Calculated properties

Within DFT-r2SCAN, Pd8CuAuIn6 (space group I4/mmm, #139) is found to have a crystallographic density D_x of 11.10 g/cm³, a mean NN distance of 2.784 Å, an a-axis length of 4.631 Å, a lattice parameter c of 25.13 Å, an average nearest-neighbor distance around Cu (CN = 14) of 2.936 Å and an average nearest-neighbor distance around Au (CN = 14) of 2.941 Å. TiNb2SiGe5 (space group C2, #5) was studied in DFT-r2SCAN, where its crystallographic density D_x equals 7.323 g/cm³, its mean NN distance equals 2.630 Å, its a-axis length equals 4.920 Å, its unit cell dimension b equals 8.544 Å, its lattice parameter c equals 6.742 Å and its cell angle beta (conventional cell) equals 90.04 degrees. V2Fe4Ni5Pt (space group I4mm) was studied in DFT-PBEsol, where its crystallographic density D_x equals 9.871 g/cm³, its mean NN distance equals 2.492 Å, its a-axis length equals 3.552 Å, its lattice parameter c equals 21.70 Å, its average nearest-neighbor distance around Pt (CN = 12) equals 2.579 Å and its average nearest-neighbor distance around Ni (CN = 12) equals 2.517 Å. Ge4TeS3Se4 (space group P1, #1) was studied in rev-vdW-DF2, where its crystallographic density D_x equals 4.243 g/cm³, its mean NN distance equals 2.330 Å, its a-axis length equals 6.261 Å, its unit cell dimension b equals 6.280 Å, its lattice parameter c equals 8.402 Å and its average nearest-neighbor distance around S (CN = 2) equals 2.258 Å. Sr4Zn4Bi3AsF4 (space group I4mm, #107) was studied in DFT-HSE06, where its crystallographic density D_x equals 6.496 g/cm³, its mean NN distance equals 2.597 Å, its a-axis length equals 6.106 Å, its lattice parameter c equals 19.06 Å, its average nearest-neighbor distance around Bi (CN = 4) equals 2.805 Å and its average nearest-neighbor distance around As (CN = 4) equals 2.593 Å. Within DFT-r2SCAN, Cd3Y3Au2Ag (space group P-62m) is found to have a crystallographic density D_x of 9.016 g/cm³, a mean NN distance of 2.905 Å, an a-axis length of 7.717 Å, a lattice parameter c of 3.949 Å and an average nearest-neighbor distance around Cd (CN = 12) of 3.196 Å. Within DFT-r2SCAN, Sr4Ca4Mg3Ag (space group P1, #1) is found to have a crystallographic density D_x of 2.398 g/cm³, a mean NN distance of 3.239 Å, an a-axis length of 6.980 Å, a unit cell dimension b of 8.046 Å, a lattice parameter c of 9.704 Å and an average nearest-neighbor distance around Ag (CN = 8) of 3.314 Å. Within DFT-PBEsol, Cr2CoNi5 (space group I4/mmm, #139) (remark: doubtful) is found to have a crystallographic density D_x of 8.923 g/cm³, a mean NN distance of 2.456 Å, an a-axis length of 4.912 Å, a lattice parameter c of 7.040 Å, an average nearest-neighbor distance around Ni (CN = 12) of 2.467 Å and an average nearest-neighbor distance around Co (CN = 12) of 2.467 Å. Within DFT-r2SCAN, WSe3O12 (space group R-3, #148) is found to have a crystallographic density D_x of 6.256 g/cm³, a mean NN distance of 1.804 Å, an a-axis length of 4.753 Å, a lattice parameter c of 24.94 Å, an average nearest-neighbor distance around W (CN = 6) of 1.902 Å and an average nearest-neighbor distance around Se (CN = 6) of 1.807 Å. Hf5TiZr2O2 (space group I4/mmm) was studied in DFT-r2SCAN, where its crystallographic density D_x equals 10.81 g/cm³, its mean NN distance equals 2.397 Å, its a-axis length equals 6.355 Å, its lattice parameter c equals 8.780 Å, its average nearest-neighbor distance around Hf (CN = 2) equals 2.245 Å and its average nearest-neighbor distance around Ti (CN = 2) equals 2.154 Å. CsKSr2STe2 (space group Cm, #8) was studied in DFT-r2SCAN, where its crystallographic density D_x equals 3.715 g/cm³, its mean NN distance equals 3.098 Å, its a-axis length equals 16.43 Å, its unit cell dimension b equals 5.290 Å, its lattice parameter c equals 7.090 Å and its cell angle beta (conventional cell) equals 113.0 degrees. Within DFT-r2SCAN, SnSeO5 (space group C2/c, #15) is found to have a crystallographic density D_x of 4.582 g/cm³, a mean NN distance of 1.733 Å, an a-axis length of 6.996 Å, a unit cell dimension b of 8.791 Å, a lattice parameter c of 7.185 Å and a cell angle beta (conventional cell) of 114.4 degrees. Mg8S6TeSe (space group I-42m) was studied in DFT-HSE06, where its crystallographic density D_x equals 2.539 g/cm³, its mean NN distance equals 2.485 Å, its a-axis length equals 5.806 Å, its lattice parameter c equals 23.02 Å, its average nearest-neighbor distance around Se (CN = 4) equals 2.561 Å and its average nearest-neighbor distance around Te (CN = 4) equals 2.716 Å. Within DFT-HSE06, MgCd3Te3Se (space group R3m) is found to have a crystallographic density D_x of 5.157 g/cm³, a mean NN distance of 2.711 Å, an a-axis length of 9.081 Å, a lattice parameter c of 11.14 Å, an average nearest-neighbor distance around Te (CN = 4) of 2.818 Å and an average nearest-neighbor distance around Se (CN = 4) of 2.679 Å. NaCu4Se2S2 (space group P3m1) was studied in DFT-r2SCAN, where its crystallographic density D_x equals 5.124 g/cm³, its mean NN distance equals 2.361 Å, its a-axis length equals 3.889 Å, its lattice parameter c equals 12.35 Å, its average nearest-neighbor distance around S (CN = 4) equals 2.297 Å and its average nearest-neighbor distance around Se (CN = 4) equals 2.361 Å. Ba8Ir4Al3Ga (space group R3m, #160) was studied in DFT-r2SCAN, where its crystallographic density D_x equals 5.596 g/cm³, its mean NN distance equals 2.943 Å, its a-axis length equals 8.759 Å, its lattice parameter c equals 27.04 Å, its average nearest-neighbor distance around Al (CN = 3) equals 2.523 Å and its average nearest-neighbor distance around Ga (CN = 3) equals 2.545 Å. Ca3SO5 (space group Imm2, #44) was studied in DFT-HSE06, where its crystallographic density D_x equals 2.961 g/cm³, its mean NN distance equals 1.804 Å, its a-axis length equals 4.579 Å, its unit cell dimension b equals 12.98 Å, its lattice parameter c equals 4.384 Å and its mean nearest-neighbour distance of O equals 1.518 Å. NbVO4 (space group Cmcm) was studied in DFT-r2SCAN, where its crystallographic density D_x equals 4.453 g/cm³, its mean NN distance equals 1.866 Å, its a-axis length equals 5.739 Å, its unit cell dimension b equals 8.693 Å, its lattice parameter c equals 6.215 Å and its average nearest-neighbor distance around V (CN = 4) equals 1.999 Å. Pd3Tl2SeS (space group R3m, #160) was studied in DFT-r2SCAN, where its crystallographic density D_x equals 9.611 g/cm³, its mean NN distance equals 2.528 Å, its a-axis length equals 5.867 Å, its lattice parameter c equals 14.59 Å, its average nearest-neighbor distance around Se (CN = 3) equals 2.460 Å and its average nearest-neighbor distance around S (CN = 3) equals 2.338 Å. Ba4Zn3AgPb4 (space group Imm2, #44) was studied in DFT-PBEsol, where its crystallographic density D_x equals 7.276 g/cm³, its mean NN distance equals 3.038 Å, its a-axis length equals 4.753 Å, its unit cell dimension b equals 19.44 Å, its lattice parameter c equals 8.308 Å and its average nearest-neighbor distance around Zn (CN = 3) equals 2.742 Å. CsHgBrICl (space group P2_1/m, #11) was studied in DFT-r2SCAN, where its crystallographic density D_x equals 4.454 g/cm³, its mean NN distance equals 2.766 Å, its a-axis length equals 7.944 Å, its unit cell dimension b equals 6.658 Å, its lattice parameter c equals 8.760 Å and its cell angle beta (conventional cell) equals 112.1 degrees. Within DFT-r2SCAN, HgAl3GaSb4Te (space group Pm) is found to have a crystallographic density D_x of 5.271 g/cm³, a mean NN distance of 2.668 Å, an a-axis length of 7.615 Å, a unit cell dimension b of 4.413 Å, a lattice parameter c of 18.28 Å and a cell angle beta (conventional cell) of 97.87 degrees. Within HSE06+D3, Ge6As4SbP (space group Cm, #8) is found to have a crystallographic density D_x of 5.052 g/cm³, a mean NN distance of 2.436 Å, an a-axis length of 16.25 Å, a unit cell dimension b of 3.799 Å, a lattice parameter c of 9.743 Å and a cell angle beta (conventional cell) of 104.0 degrees. Within DFT-PBEsol, Mn3Fe2Co3 (space group Pmm2) (remark: doubtful) is found to have a crystallographic density D_x of 9.366 g/cm³, a mean NN distance of 2.394 Å, an a-axis length of 2.431 Å, a unit cell dimension b of 3.884 Å, a lattice parameter c of 8.512 Å and an average nearest-neighbor distance around Fe (CN = 12) of 2.422 Å.